Calculated properties

Within HSE, pyrochlore lutetium pyrogermanate is found to have a strongest infrared line in HSE06 of 405 cm⁻¹, a strength of the strongest infrared line in HSE06 of 5604 km/mol per formula unit, a strength per volume of all the infrared lines in HSE06 of 74.44 km/mol per Å³, a share of the strongest infrared line in the strength of all, in HSE06 of 64 % and a highest vibration at Γ, without the longitudinal shift, in HSE06 of 790 cm⁻¹. GaGeO3 (P-31m) was studied in HSE, where its strongest infrared line in HSE06 equals 647 cm⁻¹, its strength of the strongest infrared line in HSE06 equals 1228 km/mol per formula unit, its strength per volume of all the infrared lines in HSE06 equals 57.74 km/mol per Å³, its share of the strongest infrared line in the strength of all, in HSE06 equals 34 % and its highest vibration at Γ, without the longitudinal shift, in HSE06 equals 811 cm⁻¹. Within HSE, ZnAlON (Pmc21) (remark: with a line 91% as strong at 775 cm⁻¹) is found to have a strongest infrared line in HSE06 of 546 cm⁻¹.